Simulation summary

Ta3Be2 (P4/mbm, no. 127) was studied in LAK (remark: not checked against measurements), where its ballistic conductance per unit area across the (001) plane equals 0.984 ×10¹⁵ S/m², its ballistic conductance per unit area across the (100) plane equals 0.685 ×10¹⁵ S/m², its ballistic conductance per unit area across the (110) plane equals 0.671 ×10¹⁵ S/m², its ballistic conductance per unit area across the (101) plane equals 0.934 ×10¹⁵ S/m², its ballistic conductance per unit area across the (111) plane equals 0.894 ×10¹⁵ S/m² and its orientation-averaged ballistic conductance per unit area equals 0.792 ×10¹⁵ S/m².
CH3C(C)CHC(C)CH* + O* → CH3C(C)CHC(C)C* + OH* on Ru(0001) was studied in harmonic transition-state theory on rev-vdW-DF2 (remark: this method missed its lab check on barriers), where its log10 of the forward reaction rate per site in s⁻¹ at unit coverages and 200 °C equals -3.8, its log10 of the forward reaction rate per site in s⁻¹ at unit coverages and 300 °C equals -0.8, its log10 of the forward reaction rate per site in s⁻¹ at unit coverages and 400 °C equals 1.3 and its base-10 logarithm of the per-site reverse rate constant in s⁻¹ at 300 °C and unit coverages equals 5.0.
Within CCSD(T)//ωB97X-D3(BJ), the gas-phase ion-pair formation e⁻ + Zr(O)H2 → Zr(O)H⁺ + H⁻ + e⁻ (remark: not checked against measurements; some of this molecule's thresholds have a large triples correction) is found to have a thermodynamic threshold (T = 0 K) of 9.23 eV.
Within scalar-relativistic r²SCAN, the fluorine–strontium neutral-atom pair in isolation (lowest state identified, spin-unrestricted SCF) is found to have an expectation value of the total spin-squared operator S² at r = 1 Å of 0.75, an expectation value of the total spin-squared operator S² at r = 1.1 Å of 0.75, an expectation value of the total spin-squared operator S² at r = 1.2 Å of 0.75, an expectation value of the total spin-squared operator S² at r = 1.3 Å of 0.75, an expectation value of the total spin-squared operator S² at r = 1.4 Å of 0.75 and an expectation value of the total spin-squared operator S² at r = 1.5 Å of 0.75.
Within HSE06 hybrid DFT, Rh_Hf in monoclinic hafnium dioxide (P2_1/c, no. 14) (net spin moment: 1 μB for charge 0, 0 μB for charge -1) (remark: the host also self-traps holes; such values missed their lab check) is found to have an emission bandwidth at 0 K for hole capture by a center of charge -1 of 0.50 eV.
the reaction CCO* → CO* + C* on Ir(111) precovered with 3.9 CO per nm² (slab cell with a surface area of 1.03 nm²) was studied in rev-vdW-DF2 (remark: not checked against measurements), where its surface reaction energy ΔE, each adsorbate in its own cell equals -0.51 eV.
Within B3LYP-D4/C-PCM with no outer waters, aqueous [Ta(O2)(OH)3(H2O)2] (distorted pentagonal bipyramidal, singlet, ligand bound by 2 O; ligand, in any protonation state: peroxide) is found to have a maximum harmonic frequency ω_max of 3827 cm^-1.
Within rev-vdW-DF2, OH on the Si-terminated PtSi(011) surface (axes b < a < c) (remark: this method missed its lab check) is found to have a formation energy referenced to gas-phase H2O and H2 of -1.47 eV.
the gas-phase dissociative electron attachment e⁻ + Fe(CO)4(CNMe) → Fe(CO)4 + CNMe⁻ (as loosely held pieces) (CNMe: methyl isocyanide) was studied in PBE0-D3(BJ)//ωB97X-D3(BJ) (remark: not checked against measurements; the double hybrid and the other functionals disagree; a ground state's spin is unsure), where its thermodynamic threshold (T = 0 K) equals 2.12 eV.
the gas-phase reaction WCl3(NH2)3 → WCl2(NH2)3 + Cl was studied in a collision-limit estimate on ωB97M-V//PBE0-D3(BJ) (remark: not checked against measurements), where its upper limit of log10 k∞ (k∞ in s⁻¹) at 200 °C equals -5.8, its upper limit of log10 k∞ (k∞ in s⁻¹) at 300 °C equals -1.8 and its upper limit of log10 k∞ (k∞ in s⁻¹) at 400 °C equals 1.1.
Pca2₁ ZrO2 with 18.8% Fe on cation sites, compensated by vacancies on 4.69% of O sites (zero stress, single Zr26Fe6O61 SQS, single domain, axis 1 ∥ long axis, axis 3 ∥ P (fluorite reference)) was studied in r²SCAN+rVV10, where its clamped-ion piezoelectric stress constant e33 equals 0.59 C/m2, its ion-relaxation contribution to e33 equals -3.85 C/m2 and its clamped-ion elastic stiffness constant c33 equals 408 GPa.
Within rev-vdW-DF2, interstitial chlorine just below the silicon-terminated (112) surface of tetragonal MoSi2 (Cl in its lowest-energy position at depths up to 2.15 Å, 1.2 atoms nm⁻²) (remark: a host atom moved far off its site; metastable, as a structure with a displaced host atom lies over 1 eV lower) is found to have a Δz of Cl from the topmost clean-surface atoms (positive outward) of -1.99 angstrom, a minimum Cl–Mo interatomic distance of 2.27 angstrom, a minimum Cl–Si interatomic distance of 2.32 angstrom and a q_Bader(Cl) of -0.79 e.
Within DFT (PBEsol), LaI2 (I4/mmm) (r2SCAN structure) (remark: without dispersion, so weakly bound layers or chains may lie too far apart) is found to have a ρ₀λ product along a (constant mean free path approximation) of 27.8 ×10⁻¹⁶ Ω m², a product of bulk resistivity and electron mean free path for current along c, with constant mean free path of 800 ×10⁻¹⁶ Ω m² and a resistivity times electron mean free path (same λ for all states, from the directional mean of the conductivity) of 41.0 ×10⁻¹⁶ Ω m².
adsorbed CO on Si(111):Cl with every surface Si site bearing one Cl (adsorbed without dissociation, 0.87/nm²) was studied in r²SCAN+rVV10, where its adsorbate charge state from Bader charge analysis (net charge, electron gain negative) equals 0.00 e and its adsorbate-induced shift of the vacuum level equals 0.00 eV.
An In atom (bonded to 6 O; to 5 O without the defect; 2.73 Å from the defect) at an O vacancy holding two H (charge 0; as one H on metal and a hydroxyl; the missing O was bonded to 3 In; nearest metals In at 2.0 Å, In at 2.1 Å, In at 2.3 Å, Zn at 3.0 Å and Zn at 3.2 Å) in amorphous InGaZnO4 was studied in LAK on r²SCAN geometries (remark: such values missed their lab check, which had only other elements; a learned potential made the glass; it may ionize in a larger cell; includes a lasting rearrangement of the glass), where its ¹¹⁵In quadrupolar coupling constant C_Q equals 302 MHz.
Within r²SCAN+rVV10, Ti-doped antipolar orthorhombic Pbca Hf0.5Zr0.5O2 with 18.8% of the cation sites occupied by Ti (fully relaxed, single Hf13Zr13Ti6O64 SQS) is found to have an ECN of O of 3.4 and an average bond length of O of 2.110 angstrom.
gaseous SnHMe3⁺ (doublet, cation of: hydridotrimethyltin) was studied in ωB97X-D3(BJ), where its Sn partial atomic charge (Hirshfeld) equals 0.68 e, its charge from Hirshfeld population analysis on the lone H bound to the central Sn equals -0.04 e, its least positive methyl ligand charge (Hirshfeld) equals 0.03 e, its highest signed partial charge on one Me ligand (Hirshfeld partitioning) equals 0.30 e, its integrated spin density on the Sn atom (Hirshfeld partitioning) equals 0.18 and its Hirshfeld atomic spin population of the lone hydrogen atom on the central tin equals 0.01.
the aqueous cleavage of the Si-Cl bond of Si(OSiH3)2(OH)-Cl (a cluster model of SiO2 with leftover Cl) by OH⁻ (3 further explicit waters, etchant at 1 mol/L, direct path with no adduct) was studied in ωB97M-V/C-PCM//B3LYP-D4 (remark: this method missed its lab check), where its activation free energy at 25 °C (largest rise from the reactants or any earlier minimum) equals 42.7 kJ/mol and its log10 of the reaction rate per bond in 1/s from the Eyring equation at 25 °C with 1 M etchant equals 5.3.
undoped tetragonal HfO2 (P42/nmc) with charge-uncompensated vacancies on 3.12% of O sites (constrained to polar-phase (001) (ε_biaxial = -2%), own most stable orientation, Hf32O62 per cell) was studied in r²SCAN+rVV10, where its ECN of Hf equals 6.4, its average bond length of Hf equals 2.132 angstrom, its ECN of O equals 3.3 and its average bond length of O equals 2.131 angstrom.
atomic O adsorbed on fluorinated α-Al2O3(0001), with 15.3 bridging F per nm² (coverage 0.73 per nm², reacted: OF (with F from the surface, on Al)) was studied in RPBE-D3//r²SCAN+rVV10 (remark: not checked against measurements; other products may be lower), where its reactive adsorption energy E_ads vs. gas-phase adsorbate (more negative = stronger binding) equals -0.33 eV.
A C atom (in C5MoO5; bonded to O and Mo; one of 2 alike) of the adsorbed product of the step Mo(CO)6 → Mo(CO)5* + CO* on clean (110) surface of molybdenum (at a coverage of 0.89/nm²) was studied in r²SCAN ΔSCF on r²SCAN+rVV10 geometries (remark: its lab check passed, but had no case like this; the product may have lower forms), where its C 1s XPS peak position on a Fermi-referenced binding-energy scale calibrated with one measured line equals 285.77 eV.
Within r²SCAN+rVV10, a C atom (in a molecule with no bond to the surface; bonded to 3 H and C) of intact adsorbed HexSH on α-cristobalite SiO2(101) surface with 4.9 single silanol groups per nm² (at a coverage of 0.61/nm²) is found to have a C-H bond distance of 1.09 angstrom, a bond length d(C-C) of 1.52 angstrom and a height relative to the topmost heavy atom of the surface before adsorption of 1.3 angstrom.
Within PBEsol (partly with r²SCAN force constants) + T-matrix and Boltzmann transport, Pb on C's site in 3C-SiC (F-43m) (neutral, 1e20 defects/cm³) (remark: the same calculation in r2SCAN missed its lab check) is found to have an average inverse relaxation time for phonon-defect scattering at 2 THz of 16 ns⁻¹, an average inverse relaxation time for phonon-defect scattering at 3 THz of 880 ns⁻¹, an average inverse relaxation time for phonon-defect scattering at 4 THz of 61 ns⁻¹, an average inverse relaxation time for phonon-defect scattering at 6 THz of 52 ns⁻¹, an average inverse relaxation time for phonon-defect scattering at 8 THz of 140 ns⁻¹ and an average inverse relaxation time for phonon-defect scattering at 12 THz of 130 ns⁻¹.
the aqueous conversion of [As(OH)2(H2O)]⁺ (trigonal pyramidal, singlet) to [As(OH)2(H2O)2]⁺ (seesaw, singlet) (balanced with H2O(l)) was studied in r²SCAN-D4/SMD//B3LYP-D4 with no outer waters (remark: not checked against measurements), where its standard Gibbs energy change (ΔG°, 25 °C) equals 0.5 kJ/mol.
Within scalar-relativistic r²SCAN, the boron–aluminum neutral-atom pair in isolation (lowest state identified, spin-unrestricted SCF) is found to have an expectation value of the total spin-squared operator S² at r = 0.07 Å of 0.00, an expectation value of the total spin-squared operator S² at r = 0.1 Å of 0.00, an expectation value of the total spin-squared operator S² at r = 0.125 Å of 0.00, an expectation value of the total spin-squared operator S² at r = 0.15 Å of 0.00, an expectation value of the total spin-squared operator S² at r = 0.2 Å of 0.00 and an expectation value of the total spin-squared operator S² at r = 0.25 Å of 2.01.
An ordered monolayer of the amine C4H11N (R-NH2 → RNH2*, R = butyl) on (-111) face of bare monoclinic ZrO2 (packing density 4.51 molecules/nm², 2 per supercell) was studied in BEEF-vdW on rev-vdW-DF2 geometries (remark: not checked against measurements), where its grafting energy per molecule from the vapour onto the ungrafted surface (favourable when negative) equals -0.92 eV.
the gas-phase reaction V(NMe2)4 → VH(NMe2)3 + MeN=CH2 was studied in PBE0-D3(BJ) (remark: not checked against measurements), where its enthalpy change of the reaction at 298 K equals 203.1 kJ/mol and its reaction entropy ΔSr (298 K, 1 bar) equals 191 J/(mol K).
the gas-phase ion-pair formation e⁻ + NiS → Ni⁺ + S⁻ + e⁻ was studied in ωB97M-V//ωB97X-D3(BJ) (remark: not checked against measurements), where its thermodynamic threshold (T = 0 K) equals 8.71 eV.
the gas-phase dissociative ionization e⁻ + CMe4 → CH2tBu⁺ (rearranged) + H + 2 e⁻ (parent molecule: neopentane) was studied in CCSD(T)//ωB97X-D3(BJ), where its thermodynamic threshold (T = 0 K) equals 10.95 eV.
the gas-phase reaction AlH2(CH3CH(CH3)O) → AlH3 + CH3C(CH3)O was studied in transition-state theory on ωB97M-V//PBE0-D3(BJ) with Lindemann falloff (remark: this method missed its lab check on main-group rates; the saddle lies below the separated products), where its log10 of the upper-bound rate coefficient in s⁻¹ (300 °C, 100 Pa N2 buffer gas) equals 0.8.
diffusion of the Sc vacancy in bulk Al3Sc was studied in DFT (PBEsol) (remark: the same calculation in r2SCAN missed its lab check), where its activation barrier for migration equals 3.52 eV.
HfCl4 adsorbed on a full inhibitor layer of 1,2,4-triazole (bound by triazole + NH2* → C2H2N3* + NH3; 3.4 per nm²), less one molecule per cell, on NH2/NH-terminated amorphous Si3N4 (4.3 NH2/nm², 4.3 NH/nm²) (in-plane cell area 1.16 nm²) was studied in transition-state theory on ωB97M-V//r²SCAN+rVV10 (remark: not checked against measurements; one patch of a glass that a learned potential made; the slab has a lower form; with estimated vibrations), where its Arrhenius activation energy of molecular desorption at 250 °C equals 2.23 eV, its lg(k_des/s⁻¹), molecular desorption, T = 150 °C equals -9.8, its lg(k_des/s⁻¹), molecular desorption, T = 250 °C equals -4.7 and its lg(k_des/s⁻¹), molecular desorption, T = 350 °C equals -1.3.